| crystal | case | functional | remark | clamped-ion term e33^(0) [C/m²] | e33^int [C/m²] | clamped-ion elastic stiffness constant c33 [GPa] |
|---|---|---|---|---|---|---|
| wurtzite ZnS doped with 4.17% Mg on the cation sites | fully relaxed, single Zn46Mg2S48 SQS, single domain | r2SCAN+rVV10 | - | -0.71 | 0.94 | 184 |
| polar orthorhombic (Pca21) HfO2 with Tb on 18.8% of the cation sites and compensating vacancies on 4.69% of the O sites | stress-free, one quasi-random Hf26Tb6O61 cell, single domain, axis 1 the long one and 3 along the polarization as counted from fluorite | r2SCAN+rVV10 | the polar phase is strongly distorted | 0.33 | -1.18 | 432 |
| lanthanum-doped HfO2 in the polar Pca2_1 phase, La on 12.5% of cation sites with compensating V_O on 3.12% of O sites | (001)-oriented film, ε = +2% (biaxial), one Hf28La4O62 special quasirandom structure, monodomain, x1 along the long cell axis, x3 along P referenced to fluorite | r2SCAN+rVV10 | the polar phase is strongly distorted | 0.41 | -1.61 | 406 |